Task: estimate the DFT-PBEsol result for RhCo6Ni (No. 6).
Answer: mean Rh-site bond distance (CN = 12) 2.516 Å